Calculated properties

compound	symmetry	method	result
B2 HfNi	-	HISS	density of states N(E) averaged over approximately EF ± 0.2 eV 0.579 states/eV per atom; mean carrier speed at the Fermi energy 6.349 10⁵ m/s
SrAg2Te2	I4/mmm	HSE	lattice parameter a 4.302 Å; lattice parameter c 15.12 Å; mass per unit volume 6.629 g/cm^3; nearest-neighbor distance averaged over all atoms 3.039 Å